At the DFT (PBEsol) level, Hf2ZrTaSi2(110) [Fmm2, no. 42] (8.9 Å film) shows an electronic DOS in a window of about ±0.2 eV centered on the Fermi energy of 0.822 states/eV per atom.
At the DFT (PBEsol) level, InGeTe3 [P21/m] shows an electronic DOS in a window of about ±0.2 eV centered on the Fermi energy of 0.357 states/eV per atom.
According to DFT (PBEsol), Fe5Co3 [Im-3m] has a magnetic moment per atom of 2.3 μ_B/atom.
According to LAK, Na2Sb2SeS3 [Pm, no. 6] (remark: doubtful: it includes the strain energy of another functional's geometry) has a formation energy of -0.7 eV per atom.